DFT results

monoclinic HfO2 (P21/c), Mg on Hf's site, net spin 1 μB at charge -1 and 0 μB at charge -2; HISS (remark: one charge is never the lowest (negative U); such values missed their lab check); spectral width of the emission at T = 0 K (e⁻ capture, initial q = -1): 0.58 eV